{"formula": "MgCd2S2Se", "sg": "Imm2", "xc": "PET-OMAD-S (machine-learned potential)", "G_VRH [GPa]": 15.41, "Young's modulus E in the Hill approximation [GPa]": 42.31, "Hill-averaged Poisson ratio": 0.373, "polycrystalline longitudinal sound velocity [km s⁻¹]": 4.192, "polycrystalline transverse sound velocity [km s⁻¹]": 1.888, "Debye temperature from elastic wave velocities [K]": 216.5}
{"formula": "CsRbK2Zn2O4", "sg": "Amm2", "xc": "SevenNet-l3i5 (machine-learned potential)", "G_VRH [GPa]": 11.31, "Young's modulus E in the Hill approximation [GPa]": 29.15, "ω_max(Γ) of the simulation cell [cm^-1]": 779.4, "Hill-averaged Poisson ratio": 0.288, "polycrystalline longitudinal sound velocity [km s⁻¹]": 3.346, "polycrystalline transverse sound velocity [km s⁻¹]": 1.825}
{"formula": "Ga2SbTe4", "sg": "I4/m", "xc": "PET-OMAD-S (machine-learned potential)", "G_VRH [GPa]": 16.90, "Young's modulus E in the Hill approximation [GPa]": 39.87, "C11 [GPa]": 44.95, "C12 [GPa]": 5.96, "C13 [GPa]": 7.02, "C33 [GPa]": 58.34}
{"formula": "Ba2Mg3CdGe4", "sg": "C222", "xc": "PET-OMat-S (machine-learned potential)", "G_VRH [GPa]": 32.65, "Young's modulus E in the Hill approximation [GPa]": 77.26, "ω_max(Γ) of the simulation cell [cm^-1]": 248.8, "ΔH_mix relative to BaMg2Ge2 (I4/mmm) and BaCd2Ge2 (I4/mmm) [meV/atom]": -3.880, "Hill-averaged Poisson ratio": 0.183, "polycrystalline longitudinal sound velocity [km s⁻¹]": 4.133}
{"formula": "B4PAsSb2", "sg": "R3m", "xc": "PET-OMat-S+D3(BJ) (machine-learned potential)", "G_VRH [GPa]": 98.51, "Young's modulus E in the Hill approximation [GPa]": 232.3, "C11 [GPa]": 258.3, "C12 [GPa]": 56.91, "C13 [GPa]": 41.23, "C33 [GPa]": 291.9}
{"formula": "SnGePb4", "sg": "P3m1", "xc": "PET-OMAD-S (machine-learned potential)", "G_VRH [GPa]": 10.83, "Young's modulus E in the Hill approximation [GPa]": 29.34, "C11 [GPa]": 48.21, "C12 [GPa]": 26.36, "C13 [GPa]": 24.71, "C33 [GPa]": 56.67}
{"formula": "Sc2MoZn", "sg": "P4/mmm", "xc": "MACE-MPA-0 (machine-learned potential)", "G_VRH [GPa]": 16.95, "Young's modulus E in the Hill approximation [GPa]": 47.21, "C11 [GPa]": 83.54, "C12 [GPa]": 76.90, "C13 [GPa]": 63.26, "C33 [GPa]": 87.06}
{"formula": "cubic RuTe2", "case": "3 GPa", "xc": "PBEsol", "G_VRH [GPa]": 87.62, "Young's modulus E in the Hill approximation [GPa]": 219.4, "C11 [GPa]": 297.3, "C12 [GPa]": 72.29, "C44 [GPa]": 74.06, "Hill-averaged Poisson ratio": 0.252}
{"formula": "InGaAl2As2Sb2", "sg": "P2", "xc": "PBEsol", "G_VRH [GPa]": 30.42, "Young's modulus E in the Hill approximation [GPa]": 77.52, "ω_max(Γ) of the simulation cell [cm^-1]": 331.7, "Hill-averaged Poisson ratio": 0.274, "HV (empirical estimate) [GPa]": 4.593, "polycrystalline longitudinal sound velocity [km s⁻¹]": 4.491}
{"formula": "Pb3ZnSeTe3", "sg": "Cm", "xc": "MACE-MPA-0 (machine-learned potential)", "G_VRH [GPa]": 9.34, "Young's modulus E in the Hill approximation [GPa]": 23.67, "Hill-averaged Poisson ratio": 0.267, "polycrystalline longitudinal sound velocity [km s⁻¹]": 2.064, "polycrystalline transverse sound velocity [km s⁻¹]": 1.164, "Debye temperature from elastic wave velocities [K]": 118.3}
{"formula": "HgCd3SeTe3", "sg": "P3m1", "xc": "PBEsol", "G_VRH [GPa]": 13.43, "Young's modulus E in the Hill approximation [GPa]": 36.50, "C11 [GPa]": 61.91, "C12 [GPa]": 36.77, "C13 [GPa]": 29.57, "C33 [GPa]": 71.86}
{"formula": "MgZrN2", "sg": "R-3m", "xc": "PBEsol", "G_VRH [GPa]": 131.5, "Young's modulus E in the Hill approximation [GPa]": 320.1, "C11 [GPa]": 437.8, "C12 [GPa]": 100.1, "C13 [GPa]": 71.90, "C33 [GPa]": 348.0}
{"formula": "In2SnO5", "sg": "Cmcm", "xc": "PET-OMAD-S (machine-learned potential)", "G_VRH [GPa]": 49.27, "Young's modulus E in the Hill approximation [GPa]": 132.9, "Hill-averaged Poisson ratio": 0.349, "polycrystalline longitudinal sound velocity [km s⁻¹]": 5.825, "polycrystalline transverse sound velocity [km s⁻¹]": 2.807, "Debye temperature from elastic wave velocities [K]": 387.8}
{"formula": "Rb2PdSSe", "sg": "Imm2", "xc": "PBEsol", "G_VRH [GPa]": 15.52, "Young's modulus E in the Hill approximation [GPa]": 40.14, "Hill-averaged Poisson ratio": 0.293, "polycrystalline longitudinal sound velocity [km s⁻¹]": 3.340, "polycrystalline transverse sound velocity [km s⁻¹]": 1.806}
{"formula": "RbN3", "sg": "R-3m", "xc": "PET-OMAD-S (machine-learned potential)", "G_VRH [GPa]": 4.34, "Young's modulus E in the Hill approximation [GPa]": 11.92, "C11 [GPa]": 22.17, "C12 [GPa]": 7.29, "C13 [GPa]": 13.90, "C33 [GPa]": 36.89}
{"formula": "InAl6Sb3As4", "sg": "C2/m", "xc": "PET-MAD-S 1.6 (machine-learned potential)", "G_VRH [GPa]": 29.46, "Young's modulus E in the Hill approximation [GPa]": 77.58, "Hill-averaged Poisson ratio": 0.317, "polycrystalline longitudinal sound velocity [km s⁻¹]": 4.565, "polycrystalline transverse sound velocity [km s⁻¹]": 2.364, "Debye temperature from elastic wave velocities [K]": 284.7}
{"formula": "Sr2PI", "sg": "P-3m1", "xc": "PET-OMat-S (machine-learned potential)", "G_VRH [GPa]": 12.23, "Young's modulus E in the Hill approximation [GPa]": 31.74, "C11 [GPa]": 52.70, "C12 [GPa]": 17.77, "C13 [GPa]": 8.68, "C33 [GPa]": 59.26}
{"formula": "CaSn2", "sg": "P-3m1", "xc": "r2SCAN", "G_VRH [GPa]": 21.41, "Young's modulus E in the Hill approximation [GPa]": 54.67, "C11 [GPa]": 83.79, "C12 [GPa]": 32.32, "C13 [GPa]": 25.78, "C33 [GPa]": 48.06}
{"formula": "SrNb2O6", "sg": "C2/m", "xc": "MACE-MPA-0 (machine-learned potential)", "G_VRH [GPa]": 39.92, "Young's modulus E in the Hill approximation [GPa]": 103.6, "Hill-averaged Poisson ratio": 0.297, "polycrystalline longitudinal sound velocity [km s⁻¹]": 5.569, "polycrystalline transverse sound velocity [km s⁻¹]": 2.991, "Debye temperature from elastic wave velocities [K]": 400.7}
{"formula": "Ba3CaBiTe2Br", "sg": "Immm", "xc": "PET-OMat-S (machine-learned potential)", "G_VRH [GPa]": 14.87, "Young's modulus E in the Hill approximation [GPa]": 37.49, "ω_max(Γ) of the simulation cell [cm^-1]": 135.9, "Hill-averaged Poisson ratio": 0.261, "polycrystalline longitudinal sound velocity [km s⁻¹]": 3.043, "polycrystalline transverse sound velocity [km s⁻¹]": 1.732}
{"formula": "MgZrAg", "sg": "P4/nmm", "xc": "EAM (force field)", "remark": "doubtful: it relaxed to a cell whose proportions differ from the given one's by over 8%", "G_VRH [GPa]": 18.49, "Young's modulus E in the Hill approximation [GPa]": 50.89, "C11 [GPa]": 73.20, "C12 [GPa]": 69.63, "C13 [GPa]": 65.96, "C33 [GPa]": 69.64}
{"formula": "Zr6Cr3CuIr2", "sg": "Cmmm", "xc": "SevenNet-0 (machine-learned potential)", "G_VRH [GPa]": 44.12, "Young's modulus E in the Hill approximation [GPa]": 122.5, "Hill-averaged Poisson ratio": 0.388, "polycrystalline longitudinal sound velocity [km s⁻¹]": 5.144, "polycrystalline transverse sound velocity [km s⁻¹]": 2.199, "Debye temperature from elastic wave velocities [K]": 285.2}
{"formula": "InAl3Bi4", "sg": "Cm", "xc": "PET-OMAD-S (machine-learned potential)", "G_VRH [GPa]": 19.58, "Young's modulus E in the Hill approximation [GPa]": 49.82, "Hill-averaged Poisson ratio": 0.272, "polycrystalline longitudinal sound velocity [km s⁻¹]": 3.123, "polycrystalline transverse sound velocity [km s⁻¹]": 1.747, "Debye temperature from elastic wave velocities [K]": 179.8}
{"formula": "Ca2PCl", "sg": "R-3m", "xc": "PET-OMat-S (machine-learned potential)", "G_VRH [GPa]": 19.90, "Young's modulus E in the Hill approximation [GPa]": 49.96, "C11 [GPa]": 73.75, "C12 [GPa]": 22.57, "C13 [GPa]": 16.82, "C33 [GPa]": 52.00}
{"formula": "HgZn2Te3", "sg": "C2221", "xc": "Stillinger-Weber (force field)", "G_VRH [GPa]": 18.28, "Young's modulus E in the Hill approximation [GPa]": 48.86, "Hill-averaged Poisson ratio": 0.337, "polycrystalline longitudinal sound velocity [km s⁻¹]": 3.359, "polycrystalline transverse sound velocity [km s⁻¹]": 1.667, "Debye temperature from elastic wave velocities [K]": 179.2}
{"formula": "MgHfZn2", "sg": "Fm-3m", "xc": "MACE-MPA-0 (machine-learned potential)", "G_VRH [GPa]": 51.88, "Young's modulus E in the Hill approximation [GPa]": 128.7, "C11 [GPa]": 127.7, "C12 [GPa]": 60.08, "C44 [GPa]": 69.10, "Hill-averaged Poisson ratio": 0.240}
{"formula": "BaAl2Te4", "sg": "I422", "xc": "PET-OMAD-S (machine-learned potential)", "G_VRH [GPa]": 15.25, "Young's modulus E in the Hill approximation [GPa]": 37.74, "C11 [GPa]": 36.85, "C12 [GPa]": 14.65, "C13 [GPa]": 14.67, "C33 [GPa]": 58.15}
{"formula": "CdPbN2", "sg": "I-42d", "xc": "WC", "G_VRH [GPa]": 34.88, "Young's modulus E in the Hill approximation [GPa]": 94.32, "C11 [GPa]": 128.9, "C12 [GPa]": 93.84, "C13 [GPa]": 95.30, "C33 [GPa]": 130.0}
{"formula": "Hg2SiSe4", "sg": "I-4", "xc": "MACE-MPA-0 (machine-learned potential)", "G_VRH [GPa]": 15.00, "Young's modulus E in the Hill approximation [GPa]": 38.56, "C11 [GPa]": 47.61, "C12 [GPa]": 28.49, "C13 [GPa]": 21.27, "C33 [GPa]": 37.04}
{"formula": "Cu2ZnHfSe4", "sg": "I-42m", "xc": "MACE-MPA-0 (machine-learned potential)", "G_VRH [GPa]": 14.75, "Young's modulus E in the Hill approximation [GPa]": 40.86, "C11 [GPa]": 73.36, "C12 [GPa]": 53.27, "C13 [GPa]": 51.09, "C33 [GPa]": 74.67}
{"formula": "RaCaSe2", "sg": "R-3m", "xc": "PET-MAD-S 1.6 (machine-learned potential)", "G_VRH [GPa]": 26.10, "Young's modulus E in the Hill approximation [GPa]": 64.49, "C11 [GPa]": 70.69, "C12 [GPa]": 22.81, "C13 [GPa]": 27.53, "C33 [GPa]": 68.85}
{"formula": "Hf3ZrN4Se2", "sg": "Cm", "xc": "PET-OMat-S (machine-learned potential)", "G_VRH [GPa]": 82.92, "Young's modulus E in the Hill approximation [GPa]": 210.7, "ω_max(Γ) of the simulation cell [cm^-1]": 665.1, "ΔH_mix relative to Hf2N2Se (P-3m1) and Zr2N2Se (P-3m1) [meV/atom]": 0.255, "Hill-averaged Poisson ratio": 0.270, "polycrystalline longitudinal sound velocity [km s⁻¹]": 5.356}